Calculated properties

compound & symmetry & system & functional & remark & result \\
\hline
SmZrF$_{7}$ & P2$_{1}$/c, No. 14 & - & r2SCAN & - & rms displacement along one axis at 0 K (Sm) 0.032 Å; rms displacement along one axis at 0 K (Zr) 0.035 Å; rms displacement along one axis at 0 K (F) 0.069 Å \\
Rb2PdTe2 & Immm & at 300 K & r2SCAN+rVV10 & - & cubic forces at classical thermal displacements percent of harmonic 23; four phonon percent of heat carrying phonons scattering 13; tunnelling percent of conductivity 4 \\
Al$_{5}$As$_{2}$PSe$_{3}$ & Pmm2, No. 25 & - & r2SCAN & - & isochoric specific heat at 298 K 0.435 J/(g K) \\
CaNi$_{4}$B & P6/mmm, No. 191 & - & r2SCAN & - & percent change of axes for 1 percent of volume (a) 0.38; percent change of axes for 1 percent of volume (c) 0.24 \\
Ca$_{2}$YSbO$_{6}$ & Pc, No. 7 & at T = 300 K & r2SCAN & - & lattice thermal conductivity (a) 1.4 W/(m K); lattice thermal conductivity (b) 1.6 W/(m K); lattice thermal conductivity (c) 1.5 W/(m K) \\
RbGeB3O7 & Pna21 & - & r2SCAN & signs depend on the cell's orientation & piezoelectric strain coefficient (d15) 6.1 pC/N; piezoelectric strain coefficient (d24) 3.2 pC/N; piezoelectric strain coefficient (d31) 0.1 pC/N; piezoelectric strain coefficient (d32) 2.9 pC/N; piezoelectric strain coefficient (d33) -1.5 pC/N \\
Ba2ZnAs2 & Ibam & - & r2SCAN+rVV10 & - & percent change of axes for 1 percent of volume (a) 0.34; percent change of axes for 1 percent of volume (b) 0.33; percent change of axes for 1 percent of volume (c) 0.33 \\
BaCaAg$_{2}$P$_{2}$ & P-3m1, No. 164 & holes & HSE06 with spin–orbit coupling & - & highest power factor over relaxation time (300 K) 5.1 ×10¹⁰ W/(m K² s); highest power factor over relaxation time (600 K) 14 ×10¹⁰ W/(m K² s); highest power factor over relaxation time (900 K) 25 ×10¹⁰ W/(m K² s) \\